DFT results

Compound	System	Theory	Remark	¹⁷O quadrupolar coupling constant C_Q [MHz]
amorphous phase of InGaZnO4 (3 K/ps quench)	O atom (bonded to 2 In and 2 Zn; 3.64 Å from the defect) at an O vacancy holding one H (charge +1; as H on metal; the missing O was bonded to 1 Ga and 2 Zn; nearest metals Ga at 1.5 Å, Zn at 2.0 Å, Zn at 2.6 Å, Ga at 2.9 Å and Ga at 2.9 Å)	LAK on r2SCAN geometries	such values missed their lab check; a learned potential made the glass; includes a lasting rearrangement of the glass	-1.96